α-AlF$_{3}$(01$\bar{1}$2) at its sixfold-coordinated site, ligand transfer F* + SiHCl(CH3)2 → Cl* + SiHF(CH3)2, which hands Cl to a top Al atom (originally bonded to 6 F), surface unit cell of 1.92 nm²
functional: ωB97M-V//r²SCAN+rVV10
remark: not checked against measurements
ΔE$_{min}$ of the bound states found relative to the separated reactants: -1.72 eV
energy of the separated products relative to the most strongly bound state found: 1.65 eV

fivefold site of GaF$_{3}$(01$\bar{1}$2), ligand transfer F* + Al(C2H5)3 → C2H5* + AlF(C2H5)2, which hands C2H5 to a top Ga atom (originally bonded to 5 F), surface unit cell of 2.01 nm²
functional: r²SCAN+rVV10
remark: not checked against measurements
ΔE$_{min}$ of the bound states found relative to the separated reactants: -3.46 eV
energy of the separated products relative to the most strongly bound state found: 2.83 eV

F-terminated α-Al$_{2}$O$_{3}$(0001) (10.2 F/nm²), ligand transfer F* + B(CH3)3 → CH3* + BF(CH3)2, which hands CH3 to a top Al atom (originally bonded to 2 O and 2 F), surface unit cell of 1.37 nm²
functional: rev-vdW-DF2//r²SCAN+rVV10
remark: not checked against measurements; the starting site has a lower form
ΔE$_{min}$ of the bound states found relative to the separated reactants: -0.68 eV
energy of the separated products relative to the most strongly bound state found: 0.72 eV

fluorinated monoclinic HfO2(-111), with 18.3 F per nm², ligand transfer F* + TiCl4 → Cl* + TiFCl3, which hands Cl to a top Hf atom (originally bonded to 5 F and 3 O), 1.31 nm² cell
functional: r²SCAN+rVV10
remark: not checked against measurements; the starting site has a lower form; the surface is metastable, as it has a lower form
ΔE$_{min}$ of the bound states found relative to the separated reactants: -1.16 eV